Computed values

| Crystal | Symmetry | Case | Method | Remark | Result |
|---|---|---|---|---|---|
| orthorhombic Au$_{3}$Cu$_{2}$ | #69 | - | r²SCAN | doubtful: the k-mesh, or the interpolation on it, may be too coarse | lattice parameter a 4.059 Å; cell parameter along the b axis 4.062 Å; lattice constant c 18.39 Å |
| SrZnF4 | C2/c | - | PBEsol | - | lattice parameter a 7.692 Å; cell parameter along the b axis 11.62 Å; lattice constant c 5.439 Å |
| monoclinic CrFe$_{8}$Nb$_{3}$ | #8 | gold-for-iron substitution (site 1 of 4), 1 out of 24 | PBEsol | doubtful | lattice parameter a 8.136 Å; cell parameter along the b axis 4.694 Å; lattice constant c 8.267 Å; average distance from the dopant site to its 6 nearest neighbors 2.471 Å; relative variation of the volume per atom 2.345 % |
| monoclinic Nb$_{6}$Ta$_{2}$Ti | #12 | - | r²SCAN | - | lattice parameter a 13.65 Å; cell parameter along the b axis 4.667 Å; lattice constant c 5.443 Å |
| orthorhombic AlIrRhTi | #44 | - | r²SCAN | - | lattice parameter a 4.121 Å; cell parameter along the b axis 4.123 Å; lattice constant c 6.653 Å; D$_{calc}$ 10.87 g/cc; nearest-neighbor distance averaged over all atoms 2.648 Å; mean Ir–neighbor distance (12 nearest neighbors) 2.737 Å |
| hexagonal GaInO$_{3}$ | #194 | lutetium-for-indium substitution, 1 out of 6 | HSE06 | - | lattice parameter a 3.336 Å; lattice constant c 12.00 Å; average distance from the dopant site to its 6 nearest neighbors 2.238 Å; relative variation of the volume per atom 0.750 % |
| Ag3PS4 | Pmn21 | Co substituting for Ag (site 2 of 2), 1 in 12 | r²SCAN | - | lattice parameter a 7.659 Å; cell parameter along the b axis 6.755 Å; lattice constant c 6.504 Å; average distance from the dopant site to its 4 nearest neighbors 2.314 Å; relative variation of the volume per atom -2.036 % |
| Zr3AlC2 MAX phase | P63/mmc | Ta substituting for Zr (3-fold site), 1 in 24 | r²SCAN | - | lattice parameter a 3.329 Å; lattice constant c 19.82 Å; average distance from the dopant site to its 3 nearest neighbors 2.148 Å; relative variation of the volume per atom -0.926 % |
| tetragonal MgPd$_{9}$Ta$_{2}$ | #123 | scandium-for-tantalum substitution, 1 out of 8 | r²SCAN | - | lattice parameter a 3.937 Å; lattice constant c 11.79 Å; average distance from the dopant site to its 12 nearest neighbors 2.805 Å; relative variation of the volume per atom 0.207 % |
| trigonal Hf$_{2}$Se$_{3}$Te$_{3}$Ti | #156 | arsenic-for-tellurium substitution (site 3 of 3), 1 out of 12 | r2SCAN+D3(BJ) | - | lattice parameter a 3.780 Å; lattice constant c 19.40 Å; average distance from the dopant site to its 3 nearest neighbors 2.510 Å; relative variation of the volume per atom -0.764 % |
| tetragonal AlBa$_{2}$Sn$_{3}$Zn$_{4}$ | #115 | - | r²SCAN | - | lattice parameter a 4.631 Å; lattice constant c 11.48 Å; D$_{calc}$ 6.200 g/cc; nearest-neighbor distance averaged over all atoms 2.901 Å; mean Ba–neighbor distance (16 nearest neighbors) 3.617 Å |
| InGaAlN3 | P63mc | - | r²SCAN | - | lattice parameter a 3.266 Å; lattice constant c 16.10 Å |
| CdZn4Se3Te2 | C2 | - | HSE06 | - | lattice parameter a 4.199 Å; cell parameter along the b axis 4.218 Å; lattice constant c 29.91 Å; D$_{calc}$ 5.428 g/cc; nearest-neighbor distance averaged over all atoms 2.543 Å; mean Cd–neighbor distance (4 nearest neighbors) 2.722 Å |
| Ni2SiO4 | Fd-3m | Ir substituting for Si, 1 in 4 | HSE06 | - | lattice parameter a 8.146 Å; average distance from the dopant site to its 4 nearest neighbors 1.916 Å; relative variation of the volume per atom 3.710 % |
| MnGe2 | I4/mcm | - | r²SCAN | - | lattice parameter a 5.991 Å; lattice constant c 5.004 Å; D$_{calc}$ 7.404 g/cc; nearest-neighbor distance averaged over all atoms 2.554 Å; shortest interatomic distance d$_{min}$ 2.502 Å |
| hexagonal AsHf$_{2}$ | #189 | - | r²SCAN | - | lattice parameter a 7.251 Å; lattice constant c 3.765 Å; D$_{calc}$ 12.55 g/cc; nearest-neighbor distance averaged over all atoms 2.747 Å; shortest interatomic distance d$_{min}$ 2.642 Å |
| tetragonal AuLa$_{5}$Pd$_{2}$ | #140 | - | r²SCAN | - | lattice parameter a 8.310 Å; lattice constant c 12.99 Å |
| monoclinic As$_{2}$LaMgNi$_{2}$ | #12 | indium-for-magnesium substitution, 1 out of 4 | r²SCAN | - | lattice parameter a 7.147 Å; cell parameter along the b axis 4.124 Å; lattice constant c 7.156 Å; average distance from the dopant site to its 12 nearest neighbors 2.789 Å; relative variation of the volume per atom 1.498 % |
| trigonal Ge$_{10}$SiSn$_{5}$ | #156 | - | PBEsol | - | lattice parameter a 4.179 Å; lattice constant c 27.69 Å |
| monoclinic As$_{7}$Ga$_{2}$In$_{5}$ | #8 | zinc-for-indium substitution (site 4 of 5), 1 out of 15 | r²SCAN | - | lattice parameter a 7.297 Å; cell parameter along the b axis 4.213 Å; lattice constant c 24.24 Å; average distance from the dopant site to its 4 nearest neighbors 2.460 Å; relative variation of the volume per atom -1.363 % |
| Cr2GaC MAX phase | P63/mmc | Hg substituting for Ga, 1 in 8 | r²SCAN | - | lattice parameter a 2.930 Å; lattice constant c 12.56 Å; average distance from the dopant site to its 12 nearest neighbors 2.849 Å; relative variation of the volume per atom 7.238 % |
| Ti5MnIr6 | Immm | Zr substituting for Ti (next to 8 Ir), 1 in 10 | PBEsol | - | lattice parameter a 4.106 Å; cell parameter along the b axis 6.988 Å; lattice constant c 12.20 Å; average distance from the dopant site to its 8 nearest neighbors 2.664 Å; relative variation of the volume per atom 2.017 % |
| orthorhombic S$_{4}$SnZr | #31 | molybdenum-for-tin substitution, 1 out of 4 | r2SCAN+rVV10 | - | lattice parameter a 3.667 Å; cell parameter along the b axis 6.384 Å; lattice constant c 11.79 Å; average distance from the dopant site to its 6 nearest neighbors 2.493 Å; relative variation of the volume per atom -1.112 % |
| ZrV2Mn | Immm | - | r²SCAN | - | lattice parameter a 3.027 Å; cell parameter along the b axis 4.357 Å; lattice constant c 8.916 Å; D$_{calc}$ 7.005 g/cc; nearest-neighbor distance averaged over all atoms 2.566 Å; mean Zr–neighbor distance (14 nearest neighbors) 2.858 Å |